First-principles data

At the r2SCAN with semicore states level, a Ga atom (bonded to 4 O at 1.79 to 1.89 Å) in amorphous gallium-zinc oxide (2:1 Ga:Zn) (quenched structure 6, no defects) (remark: such values missed their lab check; a learned potential made the glass; the sign means little, as η is near 1) shows a quadrupole coupling C_Q of ⁷¹Ga of -15.8 MHz.
At the PBEsol on rescaled r2SCAN geometries level, a freestanding 1.32 nm (110) film of Al3Os2 (I4/mmm) (number of atomic layers: 6, T: 300 K, transport axis: [1-1-1]) (remark: not checked against measurements) shows a ballistic conductance per width (Fermi level shifted by -0.2 eV) of 8.28 G₀/nm, a ballistic conductance per width (Fermi level shifted by -0.1 eV) of 8.69 G₀/nm, a ballistic conductance per width (Fermi level shifted by +0.1 eV) of 5.68 G₀/nm and a ballistic conductance per width (Fermi level shifted by +0.2 eV) of 5.47 G₀/nm.
At the r2SCAN+rVV10 level, B1-phase GaN with Be occupying 16.7% and Ge occupying 16.7% of cation sites (stress-free, Ga32Be8Ge8N48 SQS supercell, one configuration) shows an effective coordination number of Ga of 5.6, a mean bond length of Ga of 2.086 Å, an effective coordination number of Ge of 5.8, a mean bond length of Ge of 2.020 Å, an effective coordination number of Be of 3.0 and a mean bond length of Be of 1.705 Å.
At the HSE06 ΔSCF level, a Si atom (bonded to 3 O at 1.64 to 1.65 Å and 1 Si at 2.48 Å; 1.4 Å from the defect's centre; 5.4 Å into the amorphous SiO2 from the interface at the C face (000-1) of 4H-SiC) at an O vacancy (charge 0; 4.3 Å into the amorphous SiO2 from the interface at the C face (000-1) of 4H-SiC) in a stack of nitrided SiO2 on the polar faces of 4H-SiC (remark: atoms' shifts narrowly missed their lab check; one small model of the interface; the frozen core made Si's shifts 12% too large in test molecules; includes this model's interface dipole) shows a core-level Si 2p binding-energy shift (relative to the mean line inside the 4H-SiC without the defect) of 2.07 eV.
At the r2SCAN molecular dynamics level, the recoil ejection of N from the surface of NH2/NH-terminated β-Si3N4(0001) (6.0 and 6.0 nm⁻², respectively) (N bonded to 3 Si atoms of the slab and 2.10 Å lower than the highest atom, initial velocity along the outward normal, 1.50 nm² supercell, T = 0 K) (remark: not checked against measurements) shows a threshold recoil energy (at which the N leaves as NH) of 12.8 eV.
According to r2SCAN on HSE06 geometries, Al on Ga's site next to Fe on Ga's site in wurtzite GaN (P63mc) (charge 0, spin 5/2, about C1 symmetry, nucleus: Ga with 4 N at 1.94 to 1.95 Å, 3.2 Å from the atom with the most spin, mean of 2 alike) (remark: the sign means little, as η is near 1) has a quadrupole coupling eQVzz/h of ⁶⁹Ga of 1.67 MHz.
According to RPBE//rev-vdW-DF2, SiH3I(ads) → SiH3(ads) + I(ads) on CoSi2(110) with mixed Co/Si termination (remark: it probably has a faster way to split) has an activation barrier from the adsorbed reactant of 0.09 eV and an energy of the transition state relative to the gas-phase reactant of -0.45 eV.
According to r2SCAN meta-GGA, Sc on Hf's site in HfZrO4 (Pc) (net spin 1 μB at charge 0 and 0 μB at charge -1) (remark: the same atoms are lower as another defect; from an extrapolated curve; such values missed their lab check) has a relaxation energy (charge 0, from the geometry of charge -1) of 0.77 eV and a Huang Rhys factor (charge 0, from the geometry of charge -1) of 22.